Simulation summary

DFT (r2SCAN) gives a defect pair of an interstitial O atom and an As substitutional in diamond-cubic Ge (Fd$\bar{3}$m, #227) (at the measured lattice, charge +1, C1 symmetry, atom: the defect's O, with 2 Ge as neighbours) an on-site IFC along the stiffest principal axis (rest of the lattice fixed) of 38.7 eV/Å², a second-largest eigenvalue of the single-atom Hessian (all other atoms frozen) of 7.24 eV/Å² and a self-force constant along the softest principal axis with the rest of the lattice frozen of 0.68 eV/Å².

RPBE//rev-vdW-DF2 gives the reaction Al(CH3CH(CH2)CH3)3* → Al(CH3CH(CH2)CH3)2* + CH3CH(CH2)CH3* on Al/Ni-terminated NiAl(110) precovered with 1.2 iPr-dad per nm² (1.64 nm² cell, iPr-dad: 1,4-diisopropyl-1,4-diazabutadiene) (remark: any barrier to entering the layer is left out) an energy of the activated complex relative to the reactant in the gas phase of 2.53 eV.

hybrid DFT (HSE06) gives an O vacancy near the interface of orthorhombic Hf$_{0.5}$Zr$_{0.5}$O$_2$(100) on amorphous Al$_2$O$_3$ (d = 5.8 Å from interface 2 into the orthorhombic Hf$_{0.5}$Zr$_{0.5}$O$_2$ layer, nearest neighbours 2 Hf, 1 Zr) (remark: one site in one model; this method missed its lab check) a vertical trap level above E$_V$ of orthorhombic Hf$_{0.5}$Zr$_{0.5}$O$_2$ for charge +1 to 0 of 5.07 eV, an ionic relaxation energy in charge state 0 after a vertical transition from charge state +1 of 0.94 eV, a vertical trap level above E$_V$ of orthorhombic Hf$_{0.5}$Zr$_{0.5}$O$_2$ for charge 0 to +1 of 3.10 eV, an ionic relaxation energy in charge state +1 after a vertical transition from charge state 0 of 1.03 eV and a ΔQ between the relaxed geometries of charge states +1 and 0 of 3.4 amu^½ Å.

DFT-PBEsol gives an ordered alloy with In on 1 of 4 Ga sites in GaN (P63mc) (wurtzite structure, neutral Ga3InN4 cell of symmetry P3m1, In fills whole (0001) planes, in shear on (10-10) along [-12-10], other stresses relaxed) a Cauchy shear stress at 21% shear strain of 14.1 GPa, a Cauchy shear stress at 24.5% shear strain of 14.9 GPa, a Cauchy shear stress at 26.4% shear strain of 14.9 GPa, a Cauchy shear stress at 28% shear strain of 14.9 GPa, a Cauchy shear stress at 29.8% shear strain of 14.6 GPa and a Cauchy shear stress at 31.5% shear strain of 14.1 GPa.

rev-vdW-DF2 predicts that an ordered monolayer of the phosphonic acid C18H39O3P (R-PO(OH)2 → RPO3H* + ½ H2, R = octadecyl) on clean Ru(0001) (packing density 3.17 molecules/nm², 1 per supercell) (remark: this kind of calculation missed its lab check; such changes were mostly too negative) has a work function difference (coated minus uncoated) of -2.22 eV.

r²SCAN on HSE06 geometries gives Sc substituting for Sn in rutile SnO$_2$ (P4$_2$/mnm, #136) (charge +1, spin 1, about C2v symmetry, nucleus: Sn with 6 O at 2.04 to 2.09 Å, 4.81 Å from the atom with the most spin, mean of 4 alike) a Voronoi spin population of the atom of 0.000 electrons.

harmonic transition-state theory on rev-vdW-DF2 gives SiHCl$_3$* → SiHCl$_2$* + Cl* over Si-terminated Mo$_3$Si(110) in the presence of 3.7 PF$_3$ per nm² (in-plane cell area 1.35 nm²) (remark: this method missed its lab check on clean surfaces' barriers; a lower path, on which other bonds change too, may exist) a log10 of the rate constant of the forward reaction in s⁻¹ at 200 °C of 5.1, a log10 of the rate constant of the forward reaction in s⁻¹ at 300 °C of 6.2, a log10 of the rate constant of the forward reaction in s⁻¹ at 400 °C of 7.1 and a log₁₀(k_−1/s⁻¹), reverse step, per site with θ = 1 for each reacting adsorbate, T = 300 °C of 2.9.

PBEsol ΔSCF on r²SCAN+rVV10 geometries gives a C atom (bonded to 3 H and C; one of 4 alike) of intact adsorbed Si(OEt)4 on clean m-HfO$_2$($\bar{1}$11) (at a coverage of 0.76/nm²) (remark: not checked against measurements) a C 1s binding energy shift vs. C bonded to 3 H and C in gas-phase TEOS of -0.04 eV.

r²SCAN+rVV10 gives the etch step *ZrF2 + *O + HF(g) + HF(g) → *ZrF2-F + *O-H + HF(g) (HF splitting its H-F bond over ZrF2 and O, with a second HF as the proton's relay) on fluorinated monoclinic ZrO2(001), with 7.5 bridging F per nm² (simulation cell of 1.07 nm²) a length of the newly formed Zr–F bond in the product of 1.93 Å and a length of the newly formed O–H bond in the product of 0.97 Å.

PBEsol + non-self-consistent spin-orbit coupling on rescaled r²SCAN geometries predicts that a free-standing 0.57 nm thick (001) film of TaP (I41md) (4 atomic layers, unlike faces with the top one Ta-terminated, with 9 O atoms/nm² adsorbed in an ordered layer on the top face, 300 K, current along the less conductive in-plane <100> axis) (remark: not checked against measurements) has a Sharvin conductance per unit width with E$_F$ shifted by -0.2 eV of 2.92 G₀/nm, a Sharvin conductance per unit width with E$_F$ shifted by -0.1 eV of 2.86 G₀/nm, a Sharvin conductance per unit width with E$_F$ shifted by +0.1 eV of 3.12 G₀/nm and a Sharvin conductance per unit width with E$_F$ shifted by +0.2 eV of 3.21 G₀/nm.

DD-RSH-CAM gives Ca substituting for Al in rhombohedral AlF$_3$ (remark: this method missed its lab check on levels) a ZPL of the conduction-band-to-defect transition (initial charge state 0) of 10.97 eV, a relaxation energy for electron capture in charge state 0 of 4.00 eV, an average phonon energy for electron capture in charge state 0 of 35 meV, a lower-bound Huang-Rhys factor for capture of an electron by the defect with charge 0 of 115.5, a classical electron capture barrier ΔE$_b$ (initial charge 0) of 3.05 eV and an emission peak energy for radiative electron capture in charge state 0 of 6.98 eV.

LC-ωPBE-D3(BJ)/SMD//B3LYP-D4 predicts that the oxidation of the Si-Si bond in the silicon cluster model SiHF$_2$-SiH$_3$ by aqueous H$_2$O$_2$/HCl (3 extra waters included explicitly, relative to the preassociated etchant at 1 M, multistep oxidation path) (remark: this method missed its lab check; in ωB97M-V/SMD it lies below a neighboring minimum, so is no barrier from that side) has a Gibbs free energy difference ΔG at 25 °C of transition state 1 (Si-O formation accompanied by H transfer) with respect to the sum of the isolated reactants of 43.1 kJ/mol.

LAK on r²SCAN geometries gives a Ga atom (bonded to 4 O; 3.24 Å from the defect) at an O vacancy (charge 0; the missing O was bonded to 2 Ga and 1 Zn; nearest metals Ga at 1.7 Å, Ga at 1.7 Å, Zn at 2.8 Å, Ga at 3.2 Å and Ga at 3.3 Å) in amorphous In-Ga-Zn oxide (In:Ga:Zn = 1:3:2) (remark: such values missed their lab check; a learned potential made the glass) a ⁷¹Ga QCC (C_Q) of 19.2 MHz.

rev-vdW-DF2 predicts that the band of the antisymmetric Si-H stretch of SiH3 bonded to Ge (2 modes per cell) at the reacting site after the step Si2H6(g) → SiH3* + SiH3* (at two bonded surface atoms (bare Ge and bare Ge)) on H/Si(110) (H-capped everywhere but the reacting site) (in-plane cell area of 1.3 nm²) (remark: not checked against measurements; the product may have lower forms) has an absolute IR intensity A per cell (E-field perpendicular to the surface) of 0.5 km/mol.

DFT-PBEsol predicts that B1-phase GaN with Be occupying 8.33% and Hf occupying 8.33% of cation sites (fully relaxed, single Ga$_{40}$Be$_4$Hf$_4$N$_{48}$ SQS) (remark: the same calculation in r2SCAN+rVV10 missed its lab check) has an energy relative to the wurtzite phase of 672.6 meV per formula unit.

r²SCAN on r²SCAN+rVV10 geometries gives the reaction La-O + NH3 → La-NH2 + H-O of one molecule with one La-O bond in non-crystalline La$_2$Hf$_2$O$_7$ (one 2.43 Å bond, chosen for its low-lying saddle point, between the attacked La (bonded to 5 O) and the leaving O (bonded to 1 Hf and 2 La, at 118° and 129° to the bond)) (remark: barely checked against measurements; a learned potential made the glass; other bonds change too; probably about 0.2 eV too low, to judge by coupled cluster on molecules; the search is unsure in glasses with a metal; the attacked bond doesn't fully break) an energy of the transition state with respect to the separated reactants (free molecule and glass) of 0.49 eV and an activation energy E$_a$ from the lowest-energy pre-reaction state at the bond of 0.26 eV.

transition-state theory with Eckart tunneling on r²SCAN-D4//ωB97X-D3(BJ) predicts that the gas-phase reaction between SiCl(CH$_3$)$_3$ and GeH$_2$ yielding the insertion product CH$_3$Si(CH$_3$)$_2$GeH$_2$Cl (remark: the same calculation in ωB97M-V missed its lab check on rates; may be far slower at low pressure) has a decadic logarithm of the reaction rate constant in cm³ per molecule per second at 100 °C in the high-pressure limit of -14.5, a decadic logarithm of the reaction rate constant in cm³ per molecule per second at 200 °C in the high-pressure limit of -14.4, a decadic logarithm of the reaction rate constant in cm³ per molecule per second at 300 °C in the high-pressure limit of -14.4 and a decadic logarithm of the reaction rate constant in cm³ per molecule per second at 400 °C in the high-pressure limit of -14.3.

r²SCAN on r²SCAN+rVV10 geometries predicts that the reaction Si-N + CH3OH → Si-OCH3 + H-N of one molecule with one Si-N bond in amorphous SiOCN with 11% H (modelled as Si40O40N18C10H14) (at one 1.72 Å bond picked as typical, with the attacked Si bonded to 2 O and 2 N, and the leaving N to 3 Si at angles of 122° and 127° to the bond) (remark: the same calculation in r2SCAN+rVV10 missed its lab check on reaction energies; the glass is a bond-switching model; other bonds change too; the attacked bond doesn't fully break) has an energy of reaction from the separated gas molecule and glass, negative when energetically favored of 1.39 eV.

RPBE on rescaled r²SCAN geometries predicts that an interstitial I atom in Pt (Fm$\bar{3}$m, #225) (another low-energy configuration, I with 6 neighboring Pt, 1.97 Å from the closest Pt site of the perfect crystal) (remark: not checked against measurements; run without spin, though r2SCAN would give the crystal moments; the small cell strains the interstitial, raising its energy) has an energy relative to r2SCAN's most stable site (I next to 9 Pt, host Pt displaced off the lattice sites), without zero-point energy of 0.06 eV.

DD-r²SCAN predicts that Sn substituting for La in A-type La$_2$O$_3$ (overall spin moment 0 μB when the defect charge is +1, 1 μB when it is 0, metastable arrangement when it is +1) (remark: one charge is never the lowest (negative U); such values missed their lab check) has an E$_{em}$ for electron capture at q = +1 (vertical, if radiative) of 1.22 eV and a vertical excitation energy from the defect level to the CBM, initial charge state 0 of 4.08 eV.

r²SCAN on r²SCAN+rVV10 geometries gives a free-standing fluorite (Fm-3m) CeO$_2$(111) slab with 5 cation layers (double-sided HF adsorption, 5 per side per 51 Å² cell) (remark: not checked against measurements; some molecules are loosely bound and turn easily; sensitive to the arrangement of H) a vacuum-level difference ΔE$_{vac}$ between the two sides (absolute value) of 0.00 eV.

r²SCAN on HSE06 geometries gives Be on Ga's site next to S on O's site in β-Ga2O3 (C2/m) (charge 0, spin 1/2, on the Ga site with 4 O at a mean 1.84 Å and the O site with 3 Ga at a mean 1.91 Å, about Cs symmetry, nucleus: O with 4 Ga at 1.87 to 2.09 Å, 2.99 Å from the atom with the most spin, mean of 2 alike) (remark: this charge is never the stable one) a ¹⁷O nuclear quadrupole coupling e²Qq/h of -2.51 MHz and a Voronoi spin population of the atom of 0.019 electrons.

DFT-PBEsol predicts that antisite disorder in CaSi2 (R-3m) (long-range order parameter 0.75, where 1 is ordered and 0 random) (remark: the lattice partly rebuilt itself on relaxing) has a typical d$_{NN}$(Ca–Ca) of 3.54 Å, a typical distance d(Ca–Si) to the closest Si atom of 2.90 Å and a typical d$_{NN}$(Si–Si) of 2.38 Å.

DFT (r2SCAN) gives Pd diffusing by the vacancy mechanism in TaB$_2$ (P6/mmm, #191) (replacing tantalum, with a tantalum-site vacancy as its partner) a net atomic charge of Pd from Bader analysis, lowest-energy state of -0.09 e, a magnetic moment of Pd in the lowest-energy state of 0 μ_B, a defect relaxation volume in the ground state of -1.1 Å3 and a nearest palladium-boron separation in the lowest-energy state of 2.11 Å.

DD-PBE0 on HSE06 geometries gives a defect pair of Ga substituting for Si and As substituting for Si in α-quartz SiO$_2$ (P3$_2$21, #154) (charge +1, spin 1/2, about C1 symmetry, nucleus: Si with 4 O at 1.59 to 1.70 Å, 1.7 Å from the atom with the most spin) (remark: HSE06, which gave the structure, may spread the hole too far; the isotropic part lacks core polarization) a Fermi-contact hyperfine coupling a for silicon-29 of 31.1 MHz and an axial component b of the ²⁹Si hyperfine tensor (A∥ = a + 2b) of -0.68 MHz.

optB86b-vdW on r²SCAN geometries predicts that a neutral missing Al atom in AuAl$_2$ (Fm$\bar{3}$m, #225) (remark: not checked against measurements) has a defect formation energy with the Al chemical potential set to bulk Al of 1.74 eV.

optB86b-vdW on r²SCAN geometries predicts that Zr migration by the vacancy mechanism in RhAl (Pm-3m) (on Al's site, paired with a vacancy of Al) (remark: not checked against measurements) has an E$_b$(solute–vacancy), with E$_b$ > 0 for attraction of 0.13 eV.

r²SCAN + T-matrix and Boltzmann transport predicts that Ni on In's site in zinc-blende InAs (F-43m) (neutral, 3 unpaired electrons) (remark: this method missed its lab check; leaves out scattering by the defect's spin or reorientation; the change in the bonds probably reaches beyond the atoms calculated; the host's gap nearly or wholly closes in this functional) has a concentration of defects at which the phonon thermal conductivity at room temperature falls by 10% of 2.1e+19 cm^-3 and a concentration of defects at which the phonon thermal conductivity at room temperature falls by 50% of 3.2e+20 cm^-3.

RPBE ΔSCF on r²SCAN+rVV10 geometries gives a C atom (in C3CoNO4; bonded to O and Co, and to Ir of the surface) of reacted Co(CO)3(NO) (split into C2CoNO3 (on Ir) and CO (on Ir and O)) on p(2×2)-O/Ir(111) (0.25 ML, fcc hollow) (at a coverage of 0.98/nm²) (remark: its lab check passed, but had no case like this; other products may be lower) an E$_B$(C 1s) (E$_F$ = 0, calibrated to one experimental line) of 285.53 eV.

hybrid DFT (HSE06) predicts that a defect pair of Zr substituting for Al and Ga substituting for Al in wurtzite AlN (P6$_3$mc, #186) (charge 0, spin 1/2, about Cs symmetry, nucleus: N with 2 Al at 1.86 Å, 1 Ga at 1.92 Å and 1 Zr at 2.20 Å, 2.2 Å from the atom with the most spin) has a ¹⁴N A-tensor eigenvalue of smallest magnitude of -0.61 MHz, a ¹⁴N A-tensor eigenvalue of intermediate magnitude of -3.98 MHz, a ¹⁴N hyperfine A-tensor eigenvalue with the largest absolute value of -4.19 MHz and a core-polarization contribution to the ¹⁴N isotropic hyperfine coupling constant of -0.15 MHz.

CCSD(T)//ωB97X-D3(BJ) predicts that SiCl(CH$_3$)$_3$ + PH$_3$ → CH$_3$Si(CH$_3$)$_2$PH$_2$ + HCl (gas-phase protonolysis) (remark: the same calculation in ωB97M-V missed its lab check on activation energies) has a singlet TS enthalpy at 298 K with respect to the isolated reactants (step 1 of 2) of 139.8 kJ/mol.

harmonic transition-state theory on r²SCAN+rVV10//rev-vdW-DF2 predicts that H$_2$O$_2$* → 2 OH* on Cp-precovered Rh(111) (1.9 Cp/nm²) (in-plane cell area 1.57 nm²) (remark: the same calculation in rev-vdW-DF2 missed its lab check on clean surfaces' barriers; any barrier to entering the layer is left out; the slab's lower magnetic state isn't used) has a log₁₀ of the reaction probability per gas-surface collision at 300 °C, without blocking by the layer of 0.0.